First-principles data

Within LAK on r²SCAN geometries, a Zn atom (bonded to 4 O; 2.35 Å from the defect) at interstitial H (charge +1; as a hydroxyl; nearest metals Ga at 2.3 Å, Ga at 2.3 Å, Zn at 2.4 Å, Ga at 2.7 Å and Zn at 3.0 Å) in amorphous Ga-Zn mixed oxide with a molar Ga-to-Zn ratio of 1:1 (remark: such values missed their lab check; a learned potential made the glass; includes a lasting rearrangement of the glass; the sign means little, as η is near 1) is found to have a ⁶⁷Zn C_Q of 14.3 MHz.
A Zn atom (bonded to 3 O at 1.87 to 1.97 Å) in amorphous In-Zn oxide (In:Zn = 2:1) (defect-free, quenched sample 6) was studied in HSE06 on r²SCAN geometries (remark: such values missed their lab check; a learned potential made the glass), where its ⁶⁷Zn C_Q equals 50.0 MHz.
Within r²SCAN, a Zn atom (bonded to 4 O; 3.56 Å from the defect) at an O vacancy (charge +2; the missing O was bonded to 4 Zn; nearest metals Zn at 2.2 Å, Zn at 2.2 Å, Zn at 2.3 Å, Zn at 2.6 Å and In at 2.9 Å) in amorphous In-Zn mixed oxide with a molar In-to-Zn ratio of 1:5 (remark: such values missed their lab check; a learned potential made the glass) is found to have a ⁶⁷Zn C_Q of -16.4 MHz and an asymmetry parameter of the nuclear quadrupole interaction of 0.79.
Within r²SCAN, a Zn atom (bonded to 5 O; 3.51 Å from the defect) at an O vacancy holding one H (charge -1; as H on metal; the missing O was bonded to 1 Ga and 2 Zn; nearest metals Ga at 1.8 Å, Zn at 1.9 Å, Zn at 2.5 Å, Ga at 2.9 Å and Zn at 3.4 Å) in amorphous In-Ga-Zn oxide (In:Ga:Zn = 1:3:6) (remark: such values missed their lab check; a learned potential made the glass; it may ionize in a larger cell; metals trap two of the electrons, and in HSE06 such forms are almost never as stable as charge +1) is found to have a ⁶⁷Zn C_Q of 17.5 MHz and an asymmetry parameter of the nuclear quadrupole interaction of 0.62.
A Zn atom (bonded to 4 O at 1.91 to 1.98 Å) in amorphous multicomponent oxide with In, Ga and Zn cations in a mole ratio of 5:1:6 (defect-free, melt-quenched sample 6) was studied in HSE06 on r²SCAN geometries (remark: such values missed their lab check; a learned potential made the glass), where its ⁶⁷Zn C_Q equals -8.3 MHz.
A Zn atom (bonded to 5 O; to 4 O without the defect; 2.72 Å from the defect) at interstitial H (charge -1; as a hydroxyl; nearest metals Zn at 2.4 Å, In at 2.5 Å, Zn at 2.6 Å, In at 2.7 Å and Zn at 2.7 Å) in amorphous In-Zn mixed oxide with a molar In-to-Zn ratio of 1:2 was studied in r²SCAN (remark: such values missed their lab check; a learned potential made the glass; it may ionize in a larger cell; metals trap two of the electrons, and in HSE06 such forms are almost never as stable as charge +1), where its ⁶⁷Zn C_Q equals 25.5 MHz and its asymmetry parameter of the nuclear quadrupole interaction equals 0.45.
A Zn atom (bonded to 4 O at 1.84 to 2.17 Å) in amorphous Ga-Zn mixed oxide with a molar Ga-to-Zn ratio of 1:2 (defect-free, melt-quenched sample 3) was studied in HSE06 on r²SCAN geometries (remark: such values missed their lab check; a learned potential made the glass), where its ⁶⁷Zn C_Q equals -29.8 MHz.
Within r²SCAN, a Zn atom (bonded to 3 O and 1 H; to 5 O without the defect; 1.74 Å from the defect) at an O vacancy with one H 3.5 Å away (charge -1; as H on metal; the missing O was bonded to 1 In and 3 Zn; the metals nearest to the vacant site are Zn at 1.5 Å, Zn at 2.0 Å, Zn at 2.1 Å, In at 2.1 Å and In at 3.5 Å) in amorphous In-Zn mixed oxide with a molar In-to-Zn ratio of 1:3 (remark: such values missed their lab check; a learned potential made the glass; it may ionize in a larger cell; metals trap two of the electrons, and in HSE06 such forms are almost never as stable as charge +1) is found to have a ⁶⁷Zn C_Q of -15.5 MHz and an asymmetry parameter of the nuclear quadrupole interaction of 0.88.
A Zn atom (neighbours O at 1.93, 2.03, 2.31 and 2.31 Å; H at 1.61 Å; nearest metal In at 3.16 Å; 1.61 Å from the defect) at an O vacancy with one H 3.5 Å away (charge -1; as H on metal; the missing O was bonded to 3 In and 1 Zn; the metals nearest to the vacant site are In at 1.9 Å, In at 2.2 Å, In at 2.2 Å, In at 2.4 Å and Zn at 2.9 Å) in amorphous In-Ga-Zn oxide (In:Ga:Zn = 4:2:3) was studied in r²SCAN (remark: such values missed their lab check; a learned potential made the glass; it may ionize in a larger cell; metals trap two of the electrons, and in HSE06 such forms are almost never as stable as charge +1), where its ⁶⁷Zn C_Q equals 25.6 MHz and its asymmetry parameter of the nuclear quadrupole interaction equals 0.23.
Within r²SCAN, a Zn atom (bonded to 3 O; to 5 O without the defect; 2.56 Å from the defect) at an O vacancy holding two H (charge 0; as two H on metals; the missing O was bonded to 2 In, 1 Ga and 1 Zn; nearest metals In at 2.0 Å, Ga at 2.3 Å, Zn at 2.6 Å, In at 2.6 Å and Zn at 3.5 Å) in amorphous InGaZnO4 of low density (4.75 g/cm³) (remark: such values missed their lab check; a learned potential made the glass; includes a lasting rearrangement of the glass) is found to have a ⁶⁷Zn C_Q of -44.4 MHz and an asymmetry parameter of the nuclear quadrupole interaction of 0.88.
A Zn atom (bonded to 4 O at 1.91 to 2.09 Å) in amorphous multicomponent oxide with In, Ga and Zn cations in a mole ratio of 2:1:2 (defect-free, melt-quenched sample 7) was studied in r²SCAN (remark: such values missed their lab check; a learned potential made the glass; the sign means little, as η is near 1), where its ⁶⁷Zn C_Q equals -26.3 MHz and its asymmetry parameter of the nuclear quadrupole interaction equals 0.94.
A Zn atom (bonded to 4 O; 3.15 Å from the defect) at an O vacancy holding one H (charge -1; as H on metal; the missing O was bonded to 2 Ga and 2 Zn; nearest metals Zn at 1.3 Å, Ga at 1.9 Å, Ga at 2.4 Å, Zn at 2.5 Å and Zn at 2.9 Å) in amorphous multicomponent oxide with In, Ga and Zn cations in a mole ratio of 1:1:4 was studied in LAK on r²SCAN geometries (remark: such values missed their lab check; a learned potential made the glass; metals trap two of the electrons, and in HSE06 such forms are almost never as stable as charge +1), where its ⁶⁷Zn C_Q equals 12.0 MHz.
A Zn atom (bonded to 4 O; 3.17 Å from the defect) at an O vacancy (charge +2; the missing O was bonded to 1 Ga and 2 Zn; nearest metals Ga at 1.8 Å, Zn at 2.1 Å, Zn at 2.5 Å, Zn at 3.2 Å and Zn at 3.6 Å) in amorphous Ga-Zn mixed oxide with a molar Ga-to-Zn ratio of 1:5 was studied in LAK on r²SCAN geometries (remark: such values missed their lab check; a learned potential made the glass), where its ⁶⁷Zn C_Q equals -23.3 MHz.
A Zn atom (bonded to 4 O at 1.97 to 2.07 Å) in amorphous multicomponent oxide with In, Ga and Zn cations in a mole ratio of 1:2:1 (defect-free, melt-quenched sample 5) was studied in r²SCAN (remark: such values missed their lab check; a learned potential made the glass), where its ⁶⁷Zn C_Q equals 16.6 MHz and its asymmetry parameter of the nuclear quadrupole interaction equals 0.32.
A Zn atom (neighbours O at 2.03, 2.03, 2.05 and 2.15 Å; H at 1.76 Å; nearest metal Zn at 2.75 Å; 1.76 Å from the defect) at interstitial H (charge -1; as H on metal; nearest metals Zn at 1.8 Å, Zn at 1.8 Å, Zn at 2.5 Å, Zn at 2.7 Å and In at 3.0 Å) in amorphous multicomponent oxide with In, Ga and Zn cations in a mole ratio of 1:1:2 was studied in HSE06 on r²SCAN geometries (remark: such values missed their lab check; a learned potential made the glass; usually not the lowest form at this charge), where its ⁶⁷Zn C_Q equals 12.2 MHz and its asymmetry parameter of the nuclear quadrupole interaction equals 0.25.
A Zn atom (bonded to 5 O; to 4 O without the defect; 2.71 Å from the defect) at interstitial H (charge +1; as a hydroxyl; nearest metals In at 2.4 Å, Zn at 2.4 Å, Zn at 2.5 Å, Zn at 2.6 Å and Zn at 2.7 Å) in amorphous multicomponent oxide with In, Ga and Zn cations in a mole ratio of 2:1:3 was studied in r²SCAN (remark: such values missed their lab check; a learned potential made the glass), where its ⁶⁷Zn C_Q equals -25.4 MHz and its asymmetry parameter of the nuclear quadrupole interaction equals 0.70.
A Zn atom (bonded to 5 O; to 4 O without the defect; 2.72 Å from the defect) at an O vacancy holding two H (charge 0; as two H on metals; the missing O was bonded to 2 In and 1 Zn; nearest metals Zn at 2.0 Å, In at 2.2 Å, In at 2.5 Å, Zn at 2.7 Å and In at 3.5 Å) in amorphous In-Zn mixed oxide with a molar In-to-Zn ratio of 5:1 was studied in LAK on r²SCAN geometries (remark: such values missed their lab check; a learned potential made the glass; includes a lasting rearrangement of the glass), where its ⁶⁷Zn C_Q equals -17.5 MHz.
Within HSE06 on r²SCAN geometries, a Zn atom (bonded to 4 O; 3.67 Å from the defect) at interstitial H (charge -1; as a hydroxyl; nearest metals Ga at 2.4 Å, Ga at 2.6 Å, Zn at 2.7 Å, Ga at 3.0 Å and Ga at 3.2 Å) in amorphous Ga-Zn mixed oxide with a molar Ga-to-Zn ratio of 5:1 (remark: such values missed their lab check; a learned potential made the glass; metals trap two of the electrons; includes a lasting rearrangement of the glass) is found to have a ⁶⁷Zn C_Q of 12.4 MHz.
A Zn atom (bonded to 4 O; 3.66 Å from the defect) at an O vacancy (charge +2; the missing O was bonded to 2 In and 1 Ga; nearest metals In at 1.7 Å, Ga at 2.1 Å, In at 2.5 Å, Ga at 2.8 Å and Zn at 3.0 Å) in amorphous multicomponent oxide with In, Ga and Zn cations in a mole ratio of 2:3:1 was studied in HSE06 on r²SCAN geometries (remark: such values missed their lab check; a learned potential made the glass; includes a lasting rearrangement of the glass), where its ⁶⁷Zn C_Q equals 7.7 MHz.
Within LAK on r²SCAN geometries, a Zn atom (bonded to 3 O; to 4 O without the defect; 3.10 Å from the defect) at an O vacancy holding one H (charge -1; as H on metal; the missing O was bonded to 3 In; nearest metals In at 2.1 Å, In at 2.2 Å, In at 2.3 Å, Zn at 3.1 Å and Zn at 3.2 Å) in amorphous In-Zn mixed oxide with a molar In-to-Zn ratio of 1:1 (remark: such values missed their lab check; a learned potential made the glass; it may ionize in a larger cell; metals trap two of the electrons, and in HSE06 such forms are almost never as stable as charge +1) is found to have a ⁶⁷Zn C_Q of 12.5 MHz.
A Zn atom (bonded to 5 O; to 4 O without the defect; 3.70 Å from the defect) at an O vacancy holding one H (charge -1; as H on metal; the missing O was bonded to 3 In and 1 Ga; nearest metals Ga at 1.6 Å, In at 1.8 Å, In at 2.3 Å, In at 2.7 Å and In at 3.4 Å) in amorphous multicomponent oxide with In, Ga and Zn cations in a mole ratio of 3:1:1 was studied in r²SCAN (remark: such values missed their lab check; a learned potential made the glass; metals trap two of the electrons, and in HSE06 such forms are almost never as stable as charge +1), where its ⁶⁷Zn C_Q equals 31.4 MHz and its asymmetry parameter of the nuclear quadrupole interaction equals 0.56.
A Zn atom (bonded to 5 O; to 4 O without the defect; 3.81 Å from the defect) at an O vacancy holding one H (charge -1; as H on metal; the missing O was bonded to 2 Ga and 1 Zn; nearest metals Ga at 1.8 Å, Ga at 1.9 Å, Ga at 3.1 Å, Ga at 3.1 Å and Zn at 3.3 Å) in amorphous Ga-Zn mixed oxide with a molar Ga-to-Zn ratio of 2:1 was studied in HSE06 on r²SCAN geometries (remark: such values missed their lab check; a learned potential made the glass; metals trap two of the electrons), where its ⁶⁷Zn C_Q equals -29.0 MHz.
A Zn atom (bonded to 4 O at 1.90 to 2.01 Å) in amorphous multicomponent oxide with In, Ga and Zn cations in a mole ratio of 5:1:3 (defect-free, melt-quenched sample 5) was studied in HSE06 on r²SCAN geometries (remark: such values missed their lab check; a learned potential made the glass), where its ⁶⁷Zn C_Q equals -17.2 MHz.
Within HSE06 on r²SCAN geometries, a Zn atom (bonded to 4 O; 2.51 Å from the defect) at interstitial H (charge +1; as a hydroxyl; nearest metals Zn at 2.5 Å, In at 2.5 Å, In at 2.8 Å, In at 2.9 Å and Ga at 2.9 Å) in amorphous multicomponent oxide with In, Ga and Zn cations in a mole ratio of 3:1:2 (remark: such values missed their lab check; a learned potential made the glass) is found to have a ⁶⁷Zn C_Q of 31.7 MHz.
A Zn atom (bonded to 4 O; 3.05 Å from the defect) at an O vacancy (charge 0; the missing O was bonded to 2 In, 1 Ga and 1 Zn; nearest metals Ga at 1.5 Å, In at 2.1 Å, In at 2.6 Å, Zn at 2.9 Å and Zn at 3.0 Å) in amorphous In-Ga-Zn oxide (In:Ga:Zn = 3:2:1) was studied in r²SCAN (remark: such values missed their lab check; a learned potential made the glass), where its ⁶⁷Zn C_Q equals 30.5 MHz and its asymmetry parameter of the nuclear quadrupole interaction equals 0.62.